bilayer of MoSiGeN4 (N-Ge-N-Mo-N-Si-N from the bottom) on MoSi2N4 in AbBcBbA BcCaCcB stacking, sites lettered from the bottom, anions in capitals, strained to a common lattice | optB86b-vdW (remark: not checked against measurements) | valence band maximum relative to the vacuum above: -4.757 eV | conduction band minimum relative to the vacuum above: -3.899 eV
orthorhombic TiSi2 (Cmcm), decohesion between adjacent (110) planes, C49 structure, axes a < c < b, cut between atomic planes 0.70 Å apart, with Ti outermost on both sides | r²SCAN (remark: r2SCAN probably overstates the clean faces' magnetism) | rigid separation energy (at a rigid opening of 1.05 Å): 2.412 J/m² | rigid separation energy (at a rigid opening of 1.4 Å): 3.016 J/m² | rigid separation energy (at a rigid opening of 1.9 Å): 3.560 J/m² | rigid separation energy (at a rigid opening of 2.6 Å): 3.948 J/m² | rigid separation energy (at a rigid opening of 3.6 Å): 4.209 J/m² | rigid separation energy (rigidly separated, far apart): 4.332 J/m²